Simulation summary

- excess oxygen atom in a-Ta50N32O18, one cell, deepest site, neighbors: Ta (1.95 Å), Ta (2.05 Å), Ta (2.19 Å), Ta (2.44 Å), ZPE excluded: RPBE on rescaled r2SCAN geometries (remark: not checked against measurements; a learned potential made the glass) ΔE_sol per atom from triplet O2(g) at the lowest-energy site -3.26 eV
- excess carbon atom in a-W2N, in one cell, at the most stable site, with nearby atoms W 2.12, W 2.14, W 2.16, W 2.17, W 2.18, W 2.19 Å away, without zero-point energy: PBEsol on rescaled r2SCAN geometries (remark: not checked against measurements; a learned potential made the glass) solution energy at the most stable site (per atom, from diamond) -1.49 eV
- excess nitrogen atom in a-Ti42Si8N50, in one cell, at the most stable site, with nearby atoms Si 1.84, Ti 2.00, Ti 2.03, Ti 2.12, Ti 2.20 Å away, without zero-point energy: PBEsol on rescaled r2SCAN geometries (remark: not checked against measurements; a learned potential made the glass) solution energy per atom at the most stable site relative to N2 gas -2.38 eV
- an extra B atom in amorphous Ta2N, in one cell, at the most stable site, with nearby atoms Ta 2.18, Ta 2.21, Ta 2.29, Ta 2.33, Ta 2.40, Ta 2.62 Å away, without zero-point energy: PBEsol on rescaled r2SCAN geometries (remark: not checked against measurements; a learned potential made the glass) solution energy at the most stable site (per atom, from α-rhombohedral B) -1.10 eV